Computed values

Compound  Space group  System  Functional  Remark  Result
Ge5C  P-62m  -1% biaxial strain in the (0001) plane  LDA  -  near-Fermi-level density of states (DOS, window half-width ≈ 0.4 eV) 0.061 states/eV per atom
monoclinic ZrVSe4  Pc, monoclinic  -  RPBE  -  near-Fermi-level density of states (DOS, window half-width ≈ 0.4 eV) 0.350 states/eV per atom; DOS spin polarization near E_F 72.58 %; maximum site-projected spin moment 1.311 μ_B
rhombohedral GaB12C2  R-3m, rhombohedral  +1.2% [0001] uniaxial strain  PBE+D3  doubtful: the average over energy may be far from the value at the Fermi level itself, and can even change the other way  near-Fermi-level density of states (DOS, window half-width ≈ 0.4 eV) 0.127 states/eV per atom
orthorhombic TaVS5  Cmmm, orthorhombic  -  LAK  -  near-Fermi-level density of states (DOS, window half-width ≈ 0.4 eV) 0.538 states/eV per atom